DFT results

| Formula | System | Functional | min. nonbonded d(O···In), O in adsorbate, In in surface [Å] | Largest C-O bond length change upon adsorption [Å] |
|---|---|---|---|---|
| acetylacetone (enol) adsorbed on InP(100)-(2×2), ending in P dimers with one H each | coverage 0.72 per nm², intact | r²SCAN+rVV10 | 3.08 | 0.012 |